Calculated properties

Formula, Symmetry, Theory, Shear modulus [GPa], Young's modulus [GPa]
Al1 Ge3 Ti2, #59, r2SCAN, 87, 210
Sr4LaO(BO3)3, Cm, r2SCAN, 33, 87